Computed values

Ti(NMe2)4 adsorbed on Si(111), with one Cl on each top Si atom (coverage 0.87 per nm², intact) was studied in rev-vdW-DF2//r2SCAN+rVV10 (remark: not checked against measurements; the gap nearly closes, so it's sensitive to the cell and method), where its adsorption energy, defined as E(adsorbate/surface) − E(surface) − E(free adsorbate) equals -0.52 eV.
H2/Ir(211) precovered with hfac at a density of 2.2 nm⁻² (1.82 nm² cell, hfac: hexafluoroacetylacetonate) was studied in rev-vdW-DF2 (remark: this method missed its lab check on clean surfaces; it may split as it lands), where its energy of adsorption (negative = exothermic) equals -0.31 eV.
Within optB88-vdW//rev-vdW-DF2, Ru(Me-amd)2(CO)2 adsorbed on Ru(10-15) precovered with 1.8 Me-amd per nm² (1.69 nm² cell, Me-amd: N,N'-dimethylacetamidinate) (remark: the same calculation in rev-vdW-DF2 missed its lab check on clean surfaces) is found to have an energy of adsorption (negative = exothermic) of -4.09 eV.
H2 on anatase TiO2(101) fluorinated to 5.2 nm⁻² terminal F plus 5.2 nm⁻² bridging F (coverage 0.86 per nm², intact) was studied in HSE06-D3//r2SCAN+rVV10 (remark: not checked against measurements), where its adsorption energy, defined as E(adsorbate/surface) − E(surface) − E(free adsorbate) equals -0.09 eV.
MoF6 on GaN(0001) terminated by a 3:1 mix of NH2 and NH3 on the top Ga atoms (coverage 0.95 per nm², intact) was studied in r2SCAN+rVV10 (remark: not checked against measurements; the gap nearly closes, so it's sensitive to the cell and method; the slab has an unscreened polarization field), where its adsorption energy, defined as E(adsorbate/surface) − E(surface) − E(free adsorbate) equals -0.48 eV.